Crystal	Space group	System	Method	Remark	Result
the gas-phase ligand exchange Mo(CH2CHCH2)Cp(CO)2 + Al(CH3)3 → Mo(CH2CHCH2)(CH3)(CO)2 + Al(CH3)2Cp	-	-	ωB97M-V//ωB97X-D3(BJ)	-	Eckart transmission coefficient for the highest-energy transition state at 100 °C 1; Eckart transmission coefficient for the highest-energy transition state at 200 °C 1; Eckart transmission coefficient for the highest-energy transition state at 300 °C 1; Eckart transmission coefficient for the highest-energy transition state at 400 °C 1
HF-covered Si(111):H (one H atop each top-layer Si atom, 2.6 adsorbed HF per nm²)	-	removal of one surface atom as SiF3(g), surface area of 1.15 nm² per cell	RPBE//r2SCAN+rVV10	not checked against measurements; a rebuilt layer, which a real surface needn't reach; an upper bound	minimum removal energy over the sites sampled, any ligands coming from the surface 2.56 eV
freestanding (010)-oriented HfO2 thin film 6 cation layers thick, cut from the ferroelectric orthorhombic Pca2_1 phase	-	unpassivated surfaces, 1×2 lateral cell, c as the polar axis	r2SCAN+rVV10	not checked against measurements	mean cation Bader charge Q_B in cation layer 1 from the surface, averaged over the upper and lower faces 2.57 e; mean cation Bader charge Q_B in cation layer 2 from the surface, averaged over the upper and lower faces 2.65 e; mean cation Bader charge Q_B in cation layer 3 from the surface, averaged over the upper and lower faces 2.66 e
ZrO2/SiO2 bilayer on (001) silicon	-	O atom (bonded to 4 Zr at 2.12 to 2.35 Å; 4.0 Å into the amorphous ZrO2 from the SiO2/ZrO2 interface nearest the channel's upper face) in a stack	PBEsol ΔSCF on HSE06 geometries	atoms' shifts narrowly missed their lab check; one small model of the interface; a final state kept from drawing electrons into an empty level; includes this model's interface dipole	O 1s CLS (ref. mean BE inside a-SiO2 on the upper channel surface) -1.55 eV; initial-state part of ΔE_B(O 1s) w.r.t. the mean E_B of interior sites in the amorphous SiO2 atop the channel -0.10 eV; O 1s CLS, final-state part (ref. mean line inside a-SiO2 on top channel face) -1.45 eV
cyclo[CH2CH2CH2CH2CH2CH] surface species on iridium (111)	-	-	rev-vdW-DF2	this method missed its lab check	formation energy relative to CH4(g) and H2(g) 3.49 eV
amorphous In-Ga-Zn oxide (In:Ga:Zn = 3:1:1)	-	O atom (bonded to 2 In and 1 Ga at 1.87 to 2.16 Å), defect-free, quenched sample 4	LAK on r2SCAN geometries	such values missed their lab check; a learned potential made the glass; the sign means little, as η is near 1	¹⁷O C_Q 3.24 MHz
pristine (0001) facet of α-phase Al2O3	-	surface Al atom (bonded to 3 O, and to I of the adsorbate; 0.3 Å above the adsorbate-free surface's top heavy atom) beside intact adsorbed SiH2I2, surface coverage 0.73 nm⁻²	r2SCAN+rVV10	at best metastable, as a reacted form is lower	d_min(Al–O) 1.71 angstrom; largest bonded Al–O distance 1.72 angstrom; Al–I bond length to the adsorbate 2.90 angstrom
polar orthorhombic (Pca2_1) ZrO2, La on 12.5% of cation sites, Ce on 6.25% of cation sites, compensating O vacancies on 3.12% of O sites	-	0 GPa, Zr26La4Ce2O62 quasirandom supercell, single configuration	r2SCAN+rVV10	the polar phase is strongly distorted	Bader charge of La (average) 2.15 e; Bader charge of Zr (average) 2.68 e; Bader charge of Ce (average) 2.40 e; Bader charge of O (average) -1.34 e
COH/Ru(10-11)	-	-	r2SCAN+rVV10//rev-vdW-DF2	the same calculation in rev-vdW-DF2 missed its lab check	formation energy relative to CH4(g), H2O(g) and H2(g) 0.54 eV
Mo(CH2CHCHCH2)3/H2O process for Mo, Mo(CH2CHCHCH2)3(g) + 12 H2O(g) → Mo(s) + 12 CO(g) + 21 H2(g)	-	-	rev-vdW-DF2	this method missed its lab check, putting depositions too far uphill	electronic reaction energy ΔE_r 19.10 eV; ΔG at 200 °C with each gas at 1 bar 2.04 eV; ΔG at 300 °C with each gas at 1 bar -0.60 eV; ΔG at 400 °C with each gas at 1 bar -3.28 eV
α-Ga2O3	#167	N_{O}, direction-averaged, q = -1, n_def = 1e20 cm⁻³, carrier-phonon scattering not included	r2SCAN + T-matrix and Boltzmann transport	this method missed its lab check on dopants that give free carriers	lattice thermal conductivity κ_L at 300 K in the mass-only approximation for defect scattering 16.3 W/(m K)
Cl atom adsorbed on Rh(211) at a Cl precoverage of 3.7 nm⁻²	-	in-plane cell area 1.07 nm²	RPBE//rev-vdW-DF2	the same calculation in rev-vdW-DF2 missed its lab check on clean surfaces	adsorption energy E_ads (negative = bound) -2.65 eV; change in adsorption energy relative to the clean surface (positive = weaker binding) 0.75 eV
SiHCl/W(110)	-	-	rev-vdW-DF2	some starts fell apart, so it may be short-lived	shortest Si–W bond length between adsorbate and surface 2.46 angstrom; shortest H–W bond length between adsorbate and surface 1.83 angstrom; Si–H bond length in the adsorbate 1.74 angstrom; Si–Cl bond length in the adsorbate 2.07 angstrom
tetragonal Fe-doped PbTiO3 with the Fe_Ti–V_O pair sitting at its 180° (100) domain wall	-	with a and b clamped to SrTiO3, charge +1, defect at (0.5, 0.5, 0.5) and (0.5, 0.5, 0) of the non-polar parent's cell, one defect per 65 Å² of wall	r2SCAN+rVV10	not checked against measurements; the defect partly reverses its neighbours; uncorrected for its images' field, which can attract the wall	defect–domain-wall binding energy (positive = attractive) 0.174 eV; energy difference between the two domains (absolute value) 0.114 eV
a-InGaZnO4 model prepared by cooling at 3 K/ps	-	In atom (neighbours O at 2.11, 2.12, 2.14, 2.19, 2.23 and 2.52 Å; nearest metal Zn at 3.21 Å; 2.56 Å from the defect) at interstitial H (charge 0; as H on metal; nearest metals Zn at 1.8 Å, Zn at 2.1 Å, In at 2.6 Å, Zn at 2.8 Å and In at 3.1 Å)	r2SCAN meta-GGA	a learned potential made the glass; the structure isn't a minimum in HSE06; this method's Ga and In couplings were 30 to 70% too small in two measured radicals; the isotropic part lacks core polarization; this form is never the stable one in HSE06	¹¹⁵In hyperfine tensor average (A_xx + A_yy + A_zz)/3 -74.5 MHz; A_min(¹¹⁵In) (hyperfine principal value of smallest magnitude) -72.6 MHz; intermediate-magnitude principal value of the ¹¹⁵In hyperfine tensor -74.1 MHz; strongest principal hyperfine coupling to the indium-115 nucleus -76.9 MHz
H-atom loss on electron ionization of gaseous RhH(PF3) (products: Rh(PF3)⁺ + H + 2 e⁻)	-	-	r2SCAN-D4//ωB97X-D3(BJ)	not checked against measurements	thermochemical threshold E_th(0 K) 10.65 eV
short-circuited metal-ferroelectric-metal capacitor of P4mm BaTiO3(001) with SrO-terminated SrRuO3(001) as the metal	-	17 cation layers, TiO2-terminated, cubic perovskite SrRuO3 strained to match the film, abrupt interfaces, single domain	spin-polarized r2SCAN+rVV10 on geometries relaxed without spin	the same calculation in HSE06 missed its lab check	Schottky barrier for electrons Φ_Bn (P away from the contact) 1.03 eV; Φ_n (P pointing toward the interface) 0.32 eV; p-type Schottky barrier with polarisation pointing away from the interface 1.17 eV; hole barrier height for polarization directed toward the interface 1.89 eV
native oxide of tungsten, modeled as amorphous WO3 with 4.1 OH per nm²	-	reaction [C2H3O2]* + MoO2Cl2 → Cl* + [C2H3O2]MoO2Cl at a full inhibitor layer of acetic acid (bound by AcOH + OH* → C2H3O2* + H2O; 3.4 per nm²), less one molecule per cell,, A = 1.46 nm² per cell	ωB97M-V//r2SCAN+rVV10	not checked against measurements; from a constrained structure, not a true saddle; one patch of a glass that a learned potential made	apparent barrier (transition state vs. separated reactants) 1.16 eV; ΔE‡ (from the adsorbed state) 2.00 eV
amorphous multicomponent oxide with In, Ga and Zn cations in a mole ratio of 3:2:1	-	Ga atom (bonded to 6 O; to 5 O without the defect; 3.34 Å from the defect) at interstitial H (charge -1; as a hydroxyl; nearest metals Ga at 2.4 Å, Zn at 2.6 Å, In at 2.7 Å, Ga at 2.8 Å and In at 2.9 Å)	LAK on r2SCAN geometries	such values missed their lab check; a learned potential made the glass; it may ionize in a larger cell; metals trap two of the electrons, and in HSE06 such forms are almost never as stable as charge +1	nuclear quadrupole coupling constant C_Q of ⁷¹Ga -10.1 MHz
gaseous GaOCl⁺	-	doublet, cation of: chlorooxogallium	ωB97X-D3(BJ)	-	net atomic charge of gallium in the Hirshfeld scheme 1.01 e; net atomic charge of oxygen in the Hirshfeld scheme -0.08 e; net atomic charge of chlorine in the Hirshfeld scheme 0.07 e; Hirshfeld spin on Ga 0.05; Hirshfeld spin on O 0.95; Hirshfeld spin on Cl 0.00
oxygen vacancy (V_O) close to the interface between amorphous Al2O3 and amorphous In3GaZn2O8	-	at a depth of 4.2 Å in amorphous In3GaZn2O8 from interface 2, 3-fold coordinated by In	HSE06 hybrid DFT	one site in one model; shallow levels aren't counted; the defect moves or rebonds away from this site; a lower structure may be missing	stable defect charge from VBM to CBM of amorphous In3GaZn2O8 2 e
amorphous In-Ga-Zn oxide (In:Ga:Zn = 1:3:2)	-	O atom (bonded to 1 In and 2 Ga; 2.64 Å from the defect) at an O vacancy holding one H (charge +1; as H on metal; the missing O was bonded to 1 In, 1 Ga and 2 Zn; nearest metals Ga at 1.8 Å, Zn at 1.9 Å, In at 2.4 Å, Zn at 2.6 Å and Ga at 3.6 Å)	HSE06 on r2SCAN geometries	such values missed their lab check; a learned potential made the glass	¹⁷O C_Q 5.75 MHz
low-cristobalite SiO2 (101) facet terminated by single silanols at 4.9/nm²	-	surface O atom (bonded to Si, and to Mg of the adsorbate; accepting an H bond from O; 0.4 Å below the adsorbate-free surface's top heavy atom) beside the adsorbed product of the step O-H* + MgCp2 → O-Mg(C5H5)* + CpH, surface coverage 0.61 nm⁻²	HSE06 ΔSCF on r2SCAN+rVV10 geometries	its lab check passed, but had no case like this; the product may have lower forms	O 1s BE (vs. E_vac of the adsorbate-free surface, one-point calibration to experiment) 536.10 eV; O 1s core-level shift with respect to the substrate line -1.85 eV
CaZrO3 in its perovskite form	-	(001)-oriented film under 0% biaxial strain, Pnma phase, pseudocubic axes with a ≤ b, single domain, constant strain, T = 0 K	DFT (PBEsol)	not checked against measurements	smallest eigenvalue of the static dielectric tensor 30.6; median eigenvalue of the static permittivity tensor ε_s 33.1; ε_static (largest eigenvalue) 59.4
RP-structured Sr3Ti2O7	-	film with +0.5% equibiaxial strain in the (001) plane, I4/mmm symmetry, Ruddlesden-Popper prototype cell axes, a ≤ b	r2SCAN+rVV10	this method missed its lab check; r2SCAN+rVV10 missed a lab check of how strain shifts anatase's soft mode	soft-mode frequency ω_s in the a direction 86 cm⁻¹; soft-mode frequency ω_s in the b direction 86 cm⁻¹; frequency of the c-polarised soft phonon 199 cm⁻¹; relative weight of the soft mode in the phonon part of the permittivity (E ∥ a) 0.41; soft-mode share of the b-axis lattice permittivity 0.41; fractional soft-mode contribution to ε_ion along c 0.30
amorphous multicomponent oxide with In, Ga and Zn cations in a mole ratio of 3:1:2	-	Ga atom (neighbours O at 1.85, 1.89, 1.92, 2.06 and 2.30 Å; nearest metal Zn at 3.05 Å; 2.83 Å from the defect) at interstitial H (charge +1; as a hydroxyl; nearest metals Zn at 2.5 Å, In at 2.7 Å, Ga at 2.8 Å, Ga at 3.0 Å and In at 3.1 Å)	HSE06 on r2SCAN geometries	such values missed their lab check; a learned potential made the glass; the structure isn't a minimum in HSE06	nuclear quadrupole coupling constant C_Q of ⁷¹Ga -27.6 MHz; EFG asymmetry parameter η 0.64
rutile SnO2	#136	Pd_{Sn}, q = 0	r2SCAN meta-GGA	such values missed their lab check	initial-state O 1s core-level shift (CLS) in binding energy vs. pristine bulk, mean over 6 atoms 2.0 Å from the defect centre 0.29 eV; initial-state O 1s core-level shift (CLS) in binding energy vs. pristine bulk, mean over 4 atoms 3.6 Å from the defect centre -0.01 eV; initial-state O 1s core-level shift (CLS) in binding energy vs. pristine bulk, mean over 2 atoms 4.6 Å from the defect centre 0.05 eV
gas-phase dissociative electron attachment e⁻ + InMe(SiH3) → In(SiH3)⁻ + CH3	-	-	ωB97M-V//ωB97X-D3(BJ)	not checked against measurements	thermochemical threshold E_th(0 K) 0.57 eV
cubic Y2O3	#206	Cl_{O}, most stable configuration of each charge state	r2SCAN meta-GGA	not checked against measurements	acceptor ionization energy (-1/0) 4.37 eV; pressure coefficient of ε(0/-1) − E_V 17 meV/GPa; pressure dependence of the (0/-1) level depth below E_C, d(E_C − E_T)/dP 10 meV/GPa
CH2CHCH2* → CH2CHCH* + H* on Al/Rh-terminated RhAl(110)	-	-	RPBE//rev-vdW-DF2	-	forward activation barrier from the adsorbed reactant 1.18 eV
ZnO (P63mc) with Mg on 1.39% of the Zn sites (5.9×10²⁰ cm⁻³)	-	periodic array of neutral dopants, at the undoped r2SCAN lattice	r2SCAN meta-GGA	not checked against measurements	average linear lattice expansion if the cell were free to relax -0.005 %; c-axis strain ε_c for an unconstrained cell -0.029 %; in-plane lattice strain (⊥ c) on relaxing the cell 0.007 %; dopant-induced linear strain normalized to dopant density -0.09 Å^3; calculated change in E_g due only to the lattice strain from the dopants 0.001 eV
NH2/NH-terminated β-Si3N4(0001) with 6.0 NH2 nm⁻² and 6.0 NH nm⁻²	-	surface N atom (bonded to 2 H and Si, and to Hf of the adsorbate; donating an H bond to N; 0.2 Å above the adsorbate-free surface's top heavy atom) beside the adsorbed product of the step N-Hf(NEtMe)3* + N2H4 → N-Hf(NEtMe)2(NHNH2)* + HNEtMe (earlier: Hf(NEtMe)4 binds at N-H and loses NEtMe as HNEtMe), surface coverage 0.67 nm⁻²	r2SCAN ΔSCF on r2SCAN+rVV10 geometries	its lab check passed, but had no case like this; the product may have lower forms	N 1s BE (vs. E_vac of the adsorbate-free surface, one-point calibration to experiment) 402.21 eV; N 1s core-level shift with respect to the substrate line 1.79 eV; N 1s CLS in the initial-state approximation, relative to the substrate peak 1.17 eV; final-state (screening) contribution to the N 1s binding energy shift from the substrate line 0.62 eV